Simulation summary

Calculations on CoTeBr (space group P2_1/m) with rev-vdW-DF2 yield a polycrystalline shear modulus in the Voigt-Reuss-Hill approximation of 19.88 GPa, a Young's modulus E in the Hill approximation of 50.26 GPa and a Poisson's ratio ν_H in the Hill approximation of 0.264.

With EAM (force field), we obtain for TiFe5Co3 (space group Imm2) a polycrystalline shear modulus in the Voigt-Reuss-Hill approximation of 69.43 GPa, a Young's modulus E in the Hill approximation of 183.9 GPa, a Poisson's ratio ν_H in the Hill approximation of 0.324, a polycrystalline longitudinal elastic wave velocity v_l of 5.852 km s⁻¹, a transverse wave speed c_T in a polycrystalline solid of 2.986 km s⁻¹ and a θ_D from elastic constants of 435.8 K.

Calculations on Co3Mn2Al2Ni (space group P-4m2) with PET-OMat-S (machine-learned potential) yield a polycrystalline shear modulus in the Voigt-Reuss-Hill approximation of 97.53 GPa, a Young's modulus E in the Hill approximation of 249.5 GPa, a C11 of 346.8 GPa, a C12 of 67.23 GPa, a C13 of 150.1 GPa and a C33 of 264.2 GPa.

Calculations on Mo3Co3Al2 (space group R32) with MACE-MPA-0 (machine-learned potential) yield a polycrystalline shear modulus in the Voigt-Reuss-Hill approximation of 53.01 GPa, a Young's modulus E in the Hill approximation of 146.7 GPa, a C11 of 289.2 GPa, a C12 of 195.9 GPa, a C13 of 161.8 GPa and a C33 of 278.9 GPa.

With DFT (r2SCAN), we obtain for Y2S3 (diyttrium trisulfide) (space group P-3m1) a polycrystalline shear modulus in the Voigt-Reuss-Hill approximation of 16.64 GPa, a Young's modulus E in the Hill approximation of 46.35 GPa, a C11 of 102.0 GPa, a C12 of 66.55 GPa and a C13 of 59.02 GPa.

With MACE-MPA-0 (machine-learned potential), we obtain for ZrTaW2C4 (space group C2/m) a polycrystalline shear modulus in the Voigt-Reuss-Hill approximation of 156.3 GPa, a Young's modulus E in the Hill approximation of 395.9 GPa, a Poisson's ratio ν_H in the Hill approximation of 0.266, a polycrystalline longitudinal elastic wave velocity v_l of 6.219 km s⁻¹, a transverse wave speed c_T in a polycrystalline solid of 3.510 km s⁻¹ and a θ_D from elastic constants of 518.7 K.

Calculations on Fe4PtPd2Ni3 (space group P4mm) with MACE-MPA-0 (machine-learned potential) yield a polycrystalline shear modulus in the Voigt-Reuss-Hill approximation of 70.28 GPa, a Young's modulus E in the Hill approximation of 186.7 GPa, a C11 of 289.0 GPa, a C12 of 82.70 GPa, a C13 of 160.5 GPa and a C33 of 249.1 GPa.

Calculations on In4GaP5 (space group I-4) with SevenNet-l3i5+D3(BJ) (machine-learned potential) yield a polycrystalline shear modulus in the Voigt-Reuss-Hill approximation of 35.18 GPa, a Young's modulus E in the Hill approximation of 88.66 GPa, a C11 of 102.9 GPa, a C12 of 38.20 GPa, a C13 of 43.19 GPa and a C33 of 99.12 GPa.

Calculations on Ru4Cu (space group Immm) with PET-OMat-S (machine-learned potential) yield a polycrystalline shear modulus in the Voigt-Reuss-Hill approximation of 124.5 GPa, a Young's modulus E in the Hill approximation of 321.0 GPa, a Poisson's ratio ν_H in the Hill approximation of 0.289, a polycrystalline longitudinal elastic wave velocity v_l of 6.041 km s⁻¹, a transverse wave speed c_T in a polycrystalline solid of 3.289 km s⁻¹ and a θ_D from elastic constants of 458.7 K.

Calculations on Au2Cu3NiGa2 (space group Amm2) with MACE-MPA-0 (machine-learned potential) yield a polycrystalline shear modulus in the Voigt-Reuss-Hill approximation of 29.95 GPa, a Young's modulus E in the Hill approximation of 83.18 GPa, a Poisson's ratio ν_H in the Hill approximation of 0.389, a polycrystalline longitudinal elastic wave velocity v_l of 3.804 km s⁻¹, a transverse wave speed c_T in a polycrystalline solid of 1.624 km s⁻¹ and a θ_D from elastic constants of 225.1 K.

Calculations on rhombohedral Lu6MoO12 with MACE-MPA-0+D3(BJ) (machine-learned potential) yield a polycrystalline shear modulus in the Voigt-Reuss-Hill approximation of 65.51 GPa, a Young's modulus E in the Hill approximation of 172.4 GPa, a C11 of 233.9 GPa, a C12 of 126.1 GPa, a C13 of 98.76 GPa and a C33 of 292.2 GPa.

With SevenNet-l3i5 (machine-learned potential), we obtain for Ca3Ag4In2 (space group C2/m) a polycrystalline shear modulus in the Voigt-Reuss-Hill approximation of 15.37 GPa, a Young's modulus E in the Hill approximation of 41.38 GPa, a Poisson's ratio ν_H in the Hill approximation of 0.346, a polycrystalline longitudinal elastic wave velocity v_l of 3.359 km s⁻¹, a transverse wave speed c_T in a polycrystalline solid of 1.629 km s⁻¹ and a θ_D from elastic constants of 186.7 K.